| crystal | symmetry | system | theory | average displacement of first-nearest-neighbor atoms away from the defect site [Å] | largest host-atom relaxation distance [Å] |
|---|---|---|---|---|---|
| Ti10CuSb5 | C2 | neutral Ti vacancy (6-fold site), 32-atom cell | r2SCAN meta-GGA | -0.117 | 0.182 |